Computed values

## unsupported 6-cation-layer Hf0.5Zr0.5O2 (110) slab cleaved from the tetragonal P42/nmc phase, indexed with a = 3.6 Å, b = 3.6 Å, c = 5.2 Å, alternating Hf/Zr layers, coverage of 2 HF per 26 Å² surface cell on each side
r2SCAN+rVV10 results
remark: not checked against measurements; it may have no barrier to the lower form; only metastable
E − E_min (E_min: lowest energy found for this film): 29 meV per cation